1. CaMg2S3 in Immm, (010) facet, 5.4 Å film: HISS ionization energy 6.29 eV
2. CsNa2F3 in Immm, (010) facet, 9.1 Å film: DFT-LDA ionization energy 6.29 eV
3. RbCu2I3 in Pnma, (001) facet, 16.6 Å film: hybrid DFT (HSE06) ionization energy 6.09 eV
4. CdZn3S4 in R3m, (11-20) surface, 3.9 Å film: DFT (r2SCAN) ionization energy 6.40 eV
5. RbAlSbH in R3m, (11-20) facet, 13.1 Å film: r²SCAN+SOC ionization energy 3.77 eV
6. AsP5, P_As^0 center in a sheet, 30-atom cell: BEEF-vdW (remark: doubtful) ionization energy 5.48 eV
7. Hf2ZrS4Se2, vanadium on the zirconium site in a sheet, 1 in 4: HISS (remark: doubtful: the run may have ended in a false, metastable or unconverged electronic or spin state) ionization energy 7.07 eV
8. MgCd2ZnSe4 in P3m1, (11-20) surface, 6.3 Å film: HISS ionization energy 6.78 eV
9. Sr4BiTe2Br in I4/mmm, (100) facet, 6.6 Å film: hybrid DFT (HSE06) ionization energy 4.17 eV
10. SrCa2Te3 in Immm, (010) facet, 9.6 Å film: HSE03 ionization energy 4.93 eV
11. SrMgBiI in R-3m, two-dimensional structure, 2 layers: HSE06+D3 ionization energy 5.31 eV
12. Li2HCl in R-3m, (11-20) surface, 8.3 Å film: r²SCAN+D3(BJ) ionization energy 5.50 eV
13. CaCuSb in P63/mmc, (11-20) facet, 6.6 Å film: DFT (PBEsol) ionization energy 4.17 eV
14. Si2CGe in C2, (100) facet, 12.0 Å film: DFT (PBEsol) ionization energy 4.92 eV
15. In4GaPSb4 in Cm, (010) surface, 4.5 Å film: DFT (PBEsol) ionization energy 4.91 eV
16. Na2AgAsS4 in I-4, (100) facet, 7.0 Å film: DFT (PBEsol) ionization energy 5.81 eV
17. Be2SnGeP4 in I-4, (100) surface, 13.2 Å film: DFT-LDA (remark: doubtful: the cells may differ in a second way, such as a distortion that only some of them made, so their differences needn't come from the stated change) ionization energy 5.26 eV
18. ordered Hf0.75Ti0.25S1.25Se0.75, V_Se^0 center (site 3 of 3) in a sheet, 36-atom cell: HISS (remark: doubtful) ionization energy 6.40 eV
19. RbAgO2 in C2/c, (100) surface, 16.3 Å film: DFT (PBEsol) ionization energy 5.10 eV
20. IrAsTe, slab cut parallel to the (010) plane, about 12 Å thick, with S for the outermost Te: hybrid DFT (HSE06) ionization energy 5.94 eV
21. Mg2HfO4 in C2/m, (100) facet, 5.3 Å film: DFT (r2SCAN) ionization energy 6.35 eV
22. Li2CN2 in I4/mmm, (100) facet, 7.3 Å film: DFT (r2SCAN) ionization energy 5.11 eV
23. CoTeBr in C2/m, sheet, 1 layer: rVV10 ionization energy 5.32 eV
24. Cs2SnCl2I2 in I4/mmm, (100) facet, 8.3 Å film: PBEsol+D3 ionization energy 4.73 eV
25. ordered GaP0.2Sb0.8 in Imm2, (100) facet, 4.2 Å film: hybrid DFT (HSE06) ionization energy 5.38 eV
26. ordered In0.5Ga0.5Cl3, two-dimensional structure: HSEsol ionization energy 8.95 eV
27. Al2SbBi in I-42d, (110) facet, 17.7 Å film: sX-LDA ionization energy 4.88 eV
28. Na2Cu2ZrS4 in C2/m, (010) facet, 3.7 Å film: DFT (r2SCAN) ionization energy 5.08 eV
29. Cu2TeCl6 in R-3, two-dimensional structure, 2 layers: rev-vdW-DF2 ionization energy 6.15 eV
30. Zr5Te4 in I4/m, (001) facet, 3.8 Å film: hybrid DFT (HSE06) ionization energy 3.70 eV
31. MgCd2S2Se in Imm2, (100) surface, 6.2 Å film: PBEsol+D3 ionization energy 5.98 eV
32. ZnInAsTe in R3m, (11-20) facet, 8.6 Å film: r²SCAN+rVV10 ionization energy 5.29 eV